| Crystal | Space group | Case | Theory | Remark | Result |
|---|---|---|---|---|---|
| AuBi | - | (10-10)-oriented film, thickness ≈ 12 Å, Sn substituted for the outermost Bi | r²SCAN | doubtful | work function 4.4 eV |
| triclinic Al7P3As4 | P1 | - | DD-RSH-CAM | - | theoretical widest gap near the Fermi level 2.176 eV; theoretical gap between filled and empty levels 2.176 eV |
| Ta2WB2 | P4/mbm | (100) surface, 9.1 Å film | HSE | - | theoretical band gap 0.0 eV |
| orthorhombic Pb3SnSeTe3 | Pmm2 | neutral lead vacancy (VPb) (site 2 of 3), periodic cell with 32 atoms | r²SCAN | - | theoretical widest gap near the Fermi level 0.550 eV; theoretical gap between filled and empty levels 0.000 eV |
| rhombohedral Nb2V3Al | R-3m | neutral niobium-on-aluminum antisite (Nb_{Al}), pure-element reservoirs, 24-atom supercell | HSE | doubtful: it includes the strain energy of another functional's geometry | formation energy 1.0 eV |
| K2SiH6 | P-3m1 | (11-20) surface, 5.3 Å film | r²SCAN | - | theoretical smallest direct gap 2.119 eV |
| Pd4Ag2Cu3 | C2/m | neutral H interstitial, 36-atom cell | r²SCAN | - | density of states within about 0.4 eV of the Fermi level 0.423 states/eV per atom |
| Sc2Ru3Sn | P-3m1 | Fe substituting for Ru (next to 6 Sc and 2 Sn), 1 in 18 | r²SCAN | - | density of states within about 0.4 eV of the Fermi level 0.634 states/eV per atom; spin polarisation near the Fermi level -2.45 %; net spin moment of the cell 2.417 μB; largest spin moment on one atom 2.836 μB |
| monoclinic Ga2Al3O8 (1 0 0) | C2/m | d_slab = 4.5 Å | HISS | - | theoretical band gap 0.0 eV |
| monoclinic ZnTiNb2O8 | P2 | neutral titanium interstitial (Ti_{i}), pure-element reservoirs, 24-atom supercell | r2SCAN+rVV10 | - | formation energy -0.6 eV |
| cubic ZrIrPdAl (1 1 0) | F-43m | d_slab = 6.7 Å | r²SCAN | - | mean distance to the nearest neighbour 2.664 Å; distance between the film's outermost nuclei 4.653 Å; shortest distance between two atoms 2.606 Å |
| monoclinic ordered Zr0.5Ti0.5Ge2O6 | C2 | neutral titanium interstitial (Ti_{i}), periodic cell with 36 atoms | GGA-PBEsol | - | theoretical gap between filled and empty levels 0.149 eV |
| cubic CaLaCo4 | F-43m | neutral lanthanum-on-calcium antisite (LaCa), pure-element reservoirs, 24-atom supercell | r2SCAN+rVV10 | - | formation energy -0.5 eV |
| tetragonal LaZnPO (1 0 1) | P4/nmm | d_slab = 7.3 Å | GGA-PBEsol | - | surface energy 0.9 J/m2 |
| tetragonal YRh2Sn (1 0 0) | I4/mmm | d_slab = 11.1 Å | GGA-PBEsol | - | surface energy 1.3 J/m2 |
| monoclinic In6P2As3Sb | P2/m | neutral arsenic vacancy (VAs) (site 1 of 2), pure-element reservoirs, 24-atom supercell | DFT-LDA | doubtful: it includes the strain energy of another functional's geometry | formation energy 0.8 eV |
| monoclinic Pt2AuZn6 (0 1 0) | C2/m | d_slab = 7.6 Å | GGA-PBEsol | - | surface energy 1.4 J/m2 |
| orthorhombic ordered InAs0.4Sb0.6 (0 1 0) | Imm2 | d_slab = 11.2 Å | rMS-RPBEl | doubtful: it includes the strain energy of another functional's geometry | surface energy 0.3 J/m2 |
| CsLiMnTe2 | I-4m2 | Ga substituting for Mn, 1 in 5 | MS0 | not the ground state | net spin moment of the cell 19 μB; largest spin moment on one atom 4.384 μB |
| orthorhombic ordered Hg0.5Zn0.5S0.5Se0.5 (1 1 0) | P2221 | d_slab = 16.3 Å | GGA-PBEsol | - | ionization energy 5.5 eV |
| monoclinic Ti3SiO8 | Pm | vanadium substitutional on titanium (site 3 of 3), on 1 of 6 sublattice sites | HSE | - | substitution energy 2.1 eV |
| Fr2NaTlCl6 | Fm-3m | - | HSE | - | theoretical gap between filled and empty levels 3.201 eV |
| TaCo4Al5 | P4/mmm | (101) surface, 8.3 Å film | MACE-MPA-0 (machine-learned potential) | - | surface energy 2.6 J/m2 |
| tetragonal CsIF | I4/mmm | - | r2SCAN+SOC | doubtful: it includes the strain energy of another functional's geometry | formation energy -2.0 eV/atom |
| tetragonal NiAgCu2 | P4/mmm | aluminum substitutional on nickel (AlNi), on 1 of 8 sublattice sites | r²SCAN | - | lattice constant a 2.697 Å; lattice constant c 7.002 Å; mean distance from the doped site to its 12 nearest neighbours 2.557 Å; change in volume per atom 0.916 % |
| MnFe3PtPd | - | (110)-oriented film, ≈8-Å-thick layer with the outermost Mn substituted by Ti, indices in the ordered crystal's lattice basis | GGA-PBEsol | doubtful | work function 4.9 eV |
| monoclinic Au5Ga2Ge2 | C2/m | zinc substitutional on gallium (ZnGa), on 1 of 6 sublattice sites | HISS | - | density of states within about 0.4 eV of the Fermi level 0.290 states/eV per atom |
| tetragonal LaCoAs2 | P4/nmm | - | r²SCAN | - | density of states within about 0.2 eV of the Fermi level 0.581 states/eV per atom; spin polarisation near the Fermi level 15.24 %; largest spin moment on one atom 0.830 μB |
| monoclinic AgGeSiP3 | Cm | iron substitutional on germanium (FeGe), doped with 25% iron | r²SCAN | doubtful | net spin moment of the cell 4.056 μB; largest spin moment on one atom 3.228 μB |
| rhombohedral Mg3AuZn8 | R3m | gallium substitutional on zinc (GaZn) (site 2 of 4), doped with 12.5% gallium | r2SCAN+SOC | - | density of states within about 0.4 eV of the Fermi level 0.229 states/eV per atom |
| tetragonal Sc5ZrAu4 (1 1 0) | P4/mmm | d_slab = 4.7 Å | r²SCAN | - | surface energy 1.2 J/m2 |
| tetragonal Y5Ag (1 0 1) | P4/mmm | d_slab = 13.6 Å | HSE | - | density of states within about 0.2 eV of the Fermi level 1.206 states/eV per atom |